Simulation summary

Crystal	Symmetry	Case	Theory	Remark	Result
α-aluminum oxide	-	Mg–Ca complex (Mg_Al–Ca_Al), charge -1, spin 1/2, about C1 symmetry, nucleus: O with 3 Al at 1.85 to 1.97 Å and 1 Mg at 2.21 Å, 2.16 Å from the atom with the most spin	HSE06	-	smallest-magnitude principal value of the ¹⁷O hyperfine tensor 6.98 MHz; intermediate-magnitude principal value of the ¹⁷O hyperfine tensor 7.42 MHz; largest-magnitude principal value of the ¹⁷O hyperfine tensor -208 MHz; core spin-polarisation contribution to A_iso(¹⁷O) 60.0 MHz
amorphous Ga-Zn oxide (Ga:Zn = 2:1)	-	O atom (neighbours Ga at 1.83 Å (which has 4 O), Ga at 1.84 Å (4 O), Zn at 2.02 Å (4 O)), defect-free, quenched sample 7, 1 eV broadening, energy scale calibrated to ZnO's measured peak	r2SCAN with a full core hole	not checked against measurements; a learned potential made the glass	peak photoabsorption cross section in the single-peaked O K-edge spectrum 1.23 Mb
Ta3N5	Cmcm	Pb on Ta's site, on the 8f site with 6 N neighbours at a mean 2.09 Å	r2SCAN with HSE06 band edges	spin-orbit coupling matters here, and is left out; a charge may not be stable; this method missed its lab check	transition level (−/3−) above Ev 2.13 eV; transition level (−/3−) below Ec 0.14 eV
a Si dangling bond (backed by three Si) near the interface of HfSiO4 on Si(001)	-	0.6 Å into the Si from interface 1, the upper (001) face of Si against HfSiO4, total charge 0, reaction: Si• + HCl → Si-Cl + H	LC-ωPBE	one path at one site in one model; not checked against measurements	reaction energy for infinitely separated reactants and products 1.06 eV
Ni occupying the Al sublattice at the Σ9 (221)[11̄0] symmetric tilt boundary of CsCl-structured RuAl	-	solute coverage 1.25 atoms/nm²	r2SCAN + Landauer transport	this method missed its lab check on pure metals' clean boundaries; may not be converged	solute contribution to the specific grain boundary resistance 0.151 fΩ m²; areal resistance 1.00 fΩ m²; mean electron reflection probability 58.0 %; specific Landauer conductance (per unit area) 0.5792 ×10¹⁵ S/m²
SiH₂I₂* → SiH₂I* + I* step on Si-terminated NbSi₂(101̄2) at a N(CH₃)₂ precoverage of 3.9 nm⁻²	-	slab cell with a surface area of 1.53 nm²	optB88-vdW//rev-vdW-DF2	the same calculation in rev-vdW-DF2 missed its lab check on clean surfaces' barriers; the layer rearranges into a higher form than its reference, and a lower one may exist; any barrier to entering the layer is left out; only an estimate, as no saddle converged	apparent activation barrier, referenced to the gas-phase reactant 0.33 eV
planar-constrained hexagonal h-AlN with 25% of the cations replaced by Be and 25% by Ti	-	fully relaxed Al₂₄Be₁₂Ti₁₂N₄₈ supercell, one special quasi-random structure	r2SCAN+rVV10	-	effective coordination number of N 4.2; average first-shell bond length of N 1.908 angstrom
AuAl2	Fm-3m	Na on Au's site	RPBE on r2SCAN geometries	not checked against measurements	Na impurity formation energy, referenced to bulk Na and bulk Au 4.25 eV
amorphous In-Ga oxide (In:Ga = 3:1)	-	In atom (neighbours O at 2.07, 2.11, 2.22 and 2.32 Å; H at 1.97 Å; nearest metal In at 3.33 Å; 1.97 Å from the defect) at an O vacancy holding one H (charge -1; as H on metal; the missing O was bonded to 4 In; nearest metals In at 2.0 Å, In at 2.3 Å, In at 2.3 Å, In at 2.3 Å and In at 3.6 Å)	HSE06 ΔSCF on r2SCAN geometries	not checked against measurements; a learned potential made the glass; it may ionize in a larger cell; metals trap two of the electrons, and in HSE06 such forms are almost never as stable as charge +1; without the cell's charged background, about 0.2 eV higher per unit of positive charge	In 3d chemical shift in binding energy, referenced to the average of all In sites in the defect-free film 0.53 eV
gallium nitride (GaN)	P6₃mc	interstitial Cu at the perfect basal screw dislocation, Burgers vector 1/3⟨11-20⟩, line along ⟨11-20⟩, core structure: shuffle set, in the middle of a six-membered ring, one defect per 12.7 Å of line	r²SCAN	-	dNN(Cu), bulk, q = +1 1.99 angstrom; Löwdin partial charge of Cu in the bulk for the +1 charge state 0.98 e
hydroxylated α-quartz SiO₂(101̄0) with 7.6 vicinal silanols nm⁻²	-	etch step (*O)3SiF + Cl2(g) → (*O)2SiClF + *OCl (Cl2 breaking the Si-O back bond), A_cell = 1.31 nm²	HSE06-D3(BJ)//r2SCAN+rVV10	r2SCAN+rVV10 missed its lab check on barriers; a lower path may exist; the reference surface relaxed to a lower form	E(TS) − E(adsorbed reactants) 4.17 eV; E(TS) − E(separated reactants) 3.85 eV; reverse activation energy 1.35 eV; overall Ea (max. rise from any state to a later state) 4.17 eV
Cd-substituted InAlP₂ (P-4m2, 12.5% of the In sublattice, dopant concentration 1.4×10²¹ cm⁻³)	-	long-range-ordered alloy, regularly spaced neutral dopants, constrained to the pristine r2SCAN cell, no SO coupling	r²SCAN	not checked against measurements	E_VBM − EF 0.267 eV; depth of EF below the CB edge 2.146 eV
gaseous NbCl5(thf)	-	name: pentachloro(tetrahydrofuran)niobium	ωB97X-D3(BJ)	-	shortest Nb–Cl bond length (central atom to ligand) 2.246 angstrom; maximum centre-to-ligand Nb–Cl distance 2.321 angstrom; Nb–O interatomic distance 2.242 angstrom; narrowest Cl–Nb–Cl angle 89 degrees; largest ∠Cl–Nb–Cl 168 degrees; smallest Cl–Nb–O bond angle 83 degrees
zincblende gallium arsenide	F4̄3m	vacancy–Si complex (V_Ga–Si_As), M_tot = 0 μ_B at q = -2, M_tot = 1 μ_B at q = -3	r²SCAN	the pair isn't bound at some charges	ΔQ in the one-dimensional configuration coordinate diagram (-2/-3) 2.03 amu^½ Å; maximum atomic displacement between charge states -2 and -3 0.16 angstrom
Ru(0001)-p(2×2)-O (θ = 1/4, hcp sites)	-	C atom (in C12H9Co2O6; bonded to O and Co, and to O and Ru of the surface) of reacted dicobalt hexacarbonyl tert-butylacetylene (split into C12H9Co2O6 (on O and Ru) and H (on Ru)), at a coverage of 0.57/nm²	r2SCAN+rVV10	other products may be lower	carbon–oxygen bond length 1.28 angstrom; carbon–cobalt bond length 1.95 angstrom; interatomic distance of the C-O bond (adsorbate to substrate) 1.29 angstrom; interatomic distance of the C-Ru bond (adsorbate to substrate) 2.45 angstrom; height h above the top non-H atom of the adsorbate-free slab 0.9 angstrom
hexagonal SiC (4H, P6₃mc) containing 7.6×10²⁰ Tl atoms/cm³ in place of 1.56% of the C atoms	-	r2SCAN cell dimensions of the dopant-free crystal, periodic neutral dopants, h site 4-fold coordinated by Si, local point group 3m, spin-orbit effects excluded	TASK on r2SCAN geometries	not checked against measurements; another form is close in energy, and other methods may prefer it	calculated centre of gravity of the majority-spin impurity band in the band gap above the top of the valence band 1.46 eV; calculated lower edge of the majority-spin in-gap impurity band relative to the VBM 1.25 eV; calculated top of the spin-up (majority) in-gap impurity band, referenced to the valence band top 1.78 eV; electron occupancy of the in-gap impurity band in the majority-spin channel 100 %; Tl character of the majority-spin in-gap impurity band 32 %; weight of the majority-spin in-gap impurity band on the neighbors of Tl 24 %